Calculated properties

| Crystal | Space group | Functional | Result |
|---|---|---|---|
| cubic Au₂S | No. 224 | r²SCAN | principal component of the electric field gradient at the sulfur site 0.00 ×10²¹ V/m² |
| triclinic LiH₄IO₆·H₂O | No. 2 | r²SCAN+rVV10 | principal component of the electric field gradient at the lithium site 0.121 ×10²¹ V/m²; quadrupole asymmetry parameter for lithium 0.44; magnitude of CQ(Li) 0.117 MHz; frequency of the uppermost Li NQR line 0.060 MHz; principal component of the electric field gradient at the iodine site -22.3 ×10²¹ V/m²; quadrupole asymmetry parameter for iodine 0.12 |
| orthorhombic UNiRuPt | No. 47 | r²SCAN | principal component of the electric field gradient at the nickel site -4.09 ×10²¹ V/m²; quadrupole asymmetry parameter for nickel 0.66; magnitude of CQ(Ni) 16.0 MHz; frequency of the uppermost Ni NQR line 8.58 MHz; principal component of the electric field gradient at the ruthenium site -11.2 ×10²¹ V/m²; quadrupole asymmetry parameter for ruthenium 0.34 |
| tetragonal Hf₃Mn₂Al | No. 123 | r²SCAN | principal component of the electric field gradient at the manganese site 2.25 ×10²¹ V/m²; quadrupole asymmetry parameter for manganese 0.00; magnitude of CQ(Mn) 18.0 MHz; frequency of the uppermost Mn NQR line 5.39 MHz; principal component of the electric field gradient at the aluminum site -0.63 ×10²¹ V/m²; quadrupole asymmetry parameter for aluminum 0.00 |
| monoclinic MnZrSe₃ | No. 12 | r²SCAN | principal component of the electric field gradient at the manganese site 2.01 ×10²¹ V/m²; quadrupole asymmetry parameter for manganese 0.12; magnitude of CQ(Mn) 16.0 MHz; frequency of the uppermost Mn NQR line 4.80 MHz; principal component of the electric field gradient at the zirconium site 1.40 ×10²¹ V/m²; quadrupole asymmetry parameter for zirconium 0.18 |
| Ca3MgNi2 | C2/m | r²SCAN+rVV10 | principal component of the electric field gradient at the magnesium site -1.92 ×10²¹ V/m²; quadrupole asymmetry parameter for magnesium 0.55; magnitude of CQ(Mg) 9.24 MHz; frequency of the uppermost Mg NQR line 2.63 MHz |
| K2PdBr4 | P4/mmm | r²SCAN+rVV10 | principal component of the electric field gradient at the potassium site 0.33 ×10²¹ V/m²; quadrupole asymmetry parameter for potassium 0.68; magnitude of CQ(K) 0.483 MHz; frequency of the uppermost K NQR line 0.259 MHz; principal component of the electric field gradient at the bromine site 36.3 ×10²¹ V/m²; quadrupole asymmetry parameter for bromine 0.10 |
| BaZrSi3O9 | P-6c2 | r²SCAN | principal component of the electric field gradient at the barium site 13.8 ×10²¹ V/m²; quadrupole asymmetry parameter for barium 0.00; magnitude of CQ(Ba) 78.5 MHz; frequency of the uppermost Ba NQR line 39.3 MHz; principal component of the electric field gradient at the zirconium site 0.074 ×10²¹ V/m²; quadrupole asymmetry parameter for zirconium 0.00 |
| rhombohedral SrGa₂Sb₂ | No. 166 | r²SCAN+rVV10 | principal component of the electric field gradient at the strontium site 0.99 ×10²¹ V/m²; quadrupole asymmetry parameter for strontium 0.00; magnitude of CQ(Sr) 7.33 MHz; frequency of the uppermost Sr NQR line 1.22 MHz; principal component of the electric field gradient at the gallium site -5.63 ×10²¹ V/m²; quadrupole asymmetry parameter for gallium 0.00 |
| triclinic RaSrLaBiO₆ | No. 2 | r²SCAN | principal component of the electric field gradient at the radium site -10.3 ×10²¹ V/m²; quadrupole asymmetry parameter for radium 0.93; principal component of the electric field gradient at the strontium site -7.34 ×10²¹ V/m²; quadrupole asymmetry parameter for strontium 0.22; magnitude of CQ(Sr) 54.1 MHz; frequency of the uppermost Sr NQR line 8.99 MHz |
| orthorhombic SrLaAuSeS₂ | No. 63 | r²SCAN+rVV10 | principal component of the electric field gradient at the strontium site -3.00 ×10²¹ V/m²; quadrupole asymmetry parameter for strontium 0.46; magnitude of CQ(Sr) 22.1 MHz; frequency of the uppermost Sr NQR line 3.63 MHz; principal component of the electric field gradient at the lanthanum site 3.75 ×10²¹ V/m²; quadrupole asymmetry parameter for lanthanum 0.51 |
| orthorhombic Rb₂CuBr₃Cl | No. 71 | r²SCAN+U+rVV10 | principal component of the electric field gradient at the rubidium site -0.25 ×10²¹ V/m²; quadrupole asymmetry parameter for rubidium 0.16; magnitude of CQ(Rb) 0.793 MHz; frequency of the uppermost Rb NQR line 0.398 MHz; principal component of the electric field gradient at the copper site 8.15 ×10²¹ V/m²; quadrupole asymmetry parameter for copper 0.09 |
| cubic Cs₂HgTeBr₆ | No. 225 | r²SCAN+rVV10 | principal component of the electric field gradient at the cesium site 0.00 ×10²¹ V/m²; principal component of the electric field gradient at the mercury site 0.00 ×10²¹ V/m²; principal component of the electric field gradient at the tellurium site 0.00 ×10²¹ V/m²; principal component of the electric field gradient at the bromine site 38.5 ×10²¹ V/m²; quadrupole asymmetry parameter for bromine 0.00; magnitude of CQ(Br) 288 MHz |
| ScPtSi | P-62m | r²SCAN | principal component of the electric field gradient at the scandium site -0.46 ×10²¹ V/m²; quadrupole asymmetry parameter for scandium 0.64; magnitude of CQ(Sc) 2.46 MHz; frequency of the uppermost Sc NQR line 0.505 MHz |
| orthorhombic EuTmCuS₃ | No. 63 | r²SCAN | principal component of the electric field gradient at the europium site -5.20 ×10²¹ V/m²; quadrupole asymmetry parameter for europium 0.96; magnitude of CQ(Eu) 114 MHz; frequency of the uppermost Eu NQR line 30.2 MHz; principal component of the electric field gradient at the copper site 1.22 ×10²¹ V/m²; quadrupole asymmetry parameter for copper 0.76 |
| Hf3WAl8 | R3m | r²SCAN | principal component of the electric field gradient at the tungsten site -2.04 ×10²¹ V/m²; quadrupole asymmetry parameter for tungsten 0.00 |
| trigonal BiIr₂O₆ | No. 162 | r²SCAN | principal component of the electric field gradient at the bismuth site -13.3 ×10²¹ V/m²; quadrupole asymmetry parameter for bismuth 0.00; magnitude of CQ(Bi) 136 MHz; frequency of the uppermost Bi NQR line 22.7 MHz; principal component of the electric field gradient at the oxygen site -8.19 ×10²¹ V/m²; quadrupole asymmetry parameter for oxygen 0.15 |
| orthorhombic LiSr₂Pt₂Al | No. 72 | r²SCAN | principal component of the electric field gradient at the lithium site -0.07 ×10²¹ V/m²; quadrupole asymmetry parameter for lithium 0.80; magnitude of CQ(Li) 0.065 MHz; frequency of the uppermost Li NQR line 0.036 MHz; principal component of the electric field gradient at the strontium site 1.52 ×10²¹ V/m²; quadrupole asymmetry parameter for strontium 0.35 |
| monoclinic Rb₃LaV₂O₈ | No. 11 | r²SCAN | principal component of the electric field gradient at the lanthanum site -14.9 ×10²¹ V/m²; quadrupole asymmetry parameter for lanthanum 0.21; magnitude of CQ(La) 74.3 MHz; frequency of the uppermost La NQR line 15.8 MHz |
| monoclinic In₂Sn₃Cl₈ | No. 12 | r²SCAN+rVV10 | principal component of the electric field gradient at the indium site -2.92 ×10²¹ V/m²; quadrupole asymmetry parameter for indium 0.10; magnitude of CQ(In) 54.4 MHz; frequency of the uppermost In NQR line 9.06 MHz |
| tetragonal V₂Mn | No. 139 | r²SCAN | principal component of the electric field gradient at the vanadium site 0.77 ×10²¹ V/m²; quadrupole asymmetry parameter for vanadium 0.00; magnitude of CQ(V) 0.968 MHz; frequency of the uppermost V NQR line 0.207 MHz; principal component of the electric field gradient at the manganese site -1.11 ×10²¹ V/m²; quadrupole asymmetry parameter for manganese 0.00 |
| tetragonal TiCuGe₂ | No. 129 | r²SCAN | principal component of the electric field gradient at the titanium site -0.53 ×10²¹ V/m²; quadrupole asymmetry parameter for titanium 0.00; magnitude of CQ(Ti) 3.18 MHz; frequency of the uppermost Ti NQR line 0.682 MHz; principal component of the electric field gradient at the copper site 1.09 ×10²¹ V/m²; quadrupole asymmetry parameter for copper 0.00 |
| tetragonal Zr₂Ni₂Cu₂InAl | No. 115 | r²SCAN | principal component of the electric field gradient at the nickel site 0.91 ×10²¹ V/m²; quadrupole asymmetry parameter for nickel 0.73; magnitude of CQ(Ni) 3.58 MHz; frequency of the uppermost Ni NQR line 1.94 MHz; principal component of the electric field gradient at the copper site 1.13 ×10²¹ V/m²; quadrupole asymmetry parameter for copper 0.56 |
| ZrSn(PO4)2 | C2/m | r²SCAN | principal component of the electric field gradient at the zirconium site -8.46 ×10²¹ V/m²; quadrupole asymmetry parameter for zirconium 0.25; magnitude of CQ(Zr) 36.0 MHz; frequency of the uppermost Zr NQR line 10.7 MHz; principal component of the electric field gradient at the tin site -9.78 ×10²¹ V/m²; quadrupole asymmetry parameter for tin 0.50 |